{"formula": "CdAlBiTe", "sg": "R3m", "xc": "HSE06", "calculated band gap [eV]": 0.54}
{"formula": "(112̄0)-oriented RbFeO₆I surface", "sg": "#149", "case": "10.1 Å slab", "xc": "vdW-DF-cx", "remark": "doubtful: it includes the strain energy of another functional's geometry", "specific surface energy [J m⁻²]": 0.91}
{"formula": "Ga₃Al₃P₄As₂", "sg": "#8", "case": "neutral phosphorus vacancy (site 2 of 4), 36 atoms/cell", "xc": "PBEsol", "remark": "doubtful", "total magnetic moment per cell [μB]": 0.182, "maximum local spin moment [μB]": 0.014}
{"formula": "(101̄0)-oriented MnAl₆Si₂ surface", "sg": "#189", "case": "5.9 Å slab", "xc": "PBEsol", "mean NN distance [Å]": 2.510, "film thickness (nucleus to nucleus) [Å]": 4.143, "shortest nearest-neighbor distance [Å]": 2.444}
{"formula": "Ba₂Ag₂Sn", "sg": "#15", "xc": "PET-MAD-S 1.6 (machine-learned potential)", "bulk modulus [GPa]": 36}
{"formula": "CuTiGe", "sg": "#139", "case": "gallium-on-germanium substitution, site fraction 1/18", "xc": "MACE-MPA-0 (machine-learned potential)", "substitutional energy [eV]": 0.49}
{"formula": "(101̄1)-oriented Co₃Cu₂ surface", "sg": "#166", "case": "6.4 Å slab", "xc": "r²SCAN+rVV10", "remark": "doubtful: it includes the strain energy of another functional's geometry", "specific surface energy [J m⁻²]": 2.59}
{"formula": "RbHg", "sg": "#2", "xc": "r2SCAN", "mean atomic volume [Å³/atom]": 42.7}
{"formula": "Ti2InN", "sg": "R3m", "case": "neutral H interstitial, 28-atom cell, from the pure elements", "xc": "LDA", "remark": "doubtful: it includes the strain energy of another functional's geometry", "defect formation enthalpy ΔH_f [eV]": -0.51}
{"formula": "TiV₅Sb₂", "sg": "#115", "case": "neutral antimony-on-titanium antisite defect, 32 atoms per supercell, pure elements as reference", "xc": "HSE06", "remark": "doubtful: it includes the strain energy of another functional's geometry", "defect formation enthalpy ΔH_f [eV]": 2.68}
{"formula": "W8Cr", "sg": "I4/mmm", "xc": "HSE06", "formation energy [eV per atom]": 0.14}
{"formula": "Ti₂WP₂", "sg": "#127", "xc": "HSE06", "stiffness matrix element C33 [GPa]": 312.6, "stiffness matrix element C44 [GPa]": 131.4, "ν_VRH": 0.253, "polycrystalline longitudinal elastic wave velocity v_l [km/s]": 6.639, "polycrystalline shear wave velocity [km/s]": 3.817, "θ_D from the mean sound velocity [K]": 525.4}
{"formula": "β-RhBi₂", "xc": "HSE06", "calculated band gap [eV]": 0.00, "observed": "RhBi2 (phase not stated): band gap = 0 eV (a metal, no gap)"}
{"formula": "ZnHgV2O7", "sg": "C2", "xc": "PBEsol", "energy at which optical absorption first reaches 10 per micrometre [eV]": 2.689, "589 nm refractive index": 2.838, "k (589 nm)": 0.011, "193 nm refractive index": 1.694}
{"formula": "SrPd₄Bi₂", "sg": "#140", "case": "neutral hydrogen interstitial defect, 28 atoms per supercell, pure elements as reference", "xc": "r²SCAN+D3(BJ)-ATM+SOC", "remark": "doubtful: it includes the strain energy of another functional's geometry", "defect formation enthalpy ΔH_f [eV]": 0.42}
{"formula": "HfAuAl", "sg": "#187", "xc": "PBEsol", "remark": "doubtful", "mean density of states in a window of roughly ±0.4 eV centred on E_F [states/eV per atom]": 0.489}
{"formula": "Co3PdNi3", "sg": "R3", "xc": "SOGGA", "mean density of states in a window of roughly ±0.4 eV centred on E_F [states/eV per atom]": 1.184, "spin polarization near the Fermi level [%]": -66.31, "maximum local spin moment [μB]": 1.742}
{"formula": "(112̄0)-oriented SrMnF₆ surface", "sg": "#166", "case": "10.7 Å slab", "xc": "r2SCAN", "magnetic moment [μB per atom]": 0.38}
{"formula": "CoPtNi₂Al₂", "sg": "#99", "xc": "HSE06", "magnetic moment [μB per atom]": 0.35}
{"formula": "Sc₃Ge₄", "sg": "#63", "case": "neutral native germanium interstitial, 42 atoms/cell", "xc": "r²SCAN+D3(BJ)-ATM", "mean density of states in a window of roughly ±0.4 eV centred on E_F [states/eV per atom]": 0.339}
{"formula": "K₄AgAuBr₁₀", "sg": "#99", "xc": "PBEsol+D3(BJ)", "remark": "doubtful: it includes the strain energy of another functional's geometry", "enthalpy of mixing ΔH_mix from the I4mm end members K₂AgBr₅ and K₂AuBr₅ [meV atom⁻¹]": -0.235}
{"formula": "Hf6NbC7", "sg": "R-3m", "case": "neutral Hf vacancy (site 1 of 3), 42-atom cell", "xc": "r2SCAN", "mean density of states in a window of roughly ±0.4 eV centred on E_F [states/eV per atom]": 0.188}
{"formula": "Ca₅LaN₄", "sg": "#12", "xc": "WC", "mean density of states in a window of roughly ±0.2 eV centred on E_F [states/eV per atom]": 0.224}
{"formula": "HfNiAl", "sg": "P-62m", "case": "neutral Ni vacancy (9-fold site), 27-atom cell", "xc": "PBEsol", "mean density of states in a window of roughly ±0.4 eV centred on E_F [states/eV per atom]": 0.554}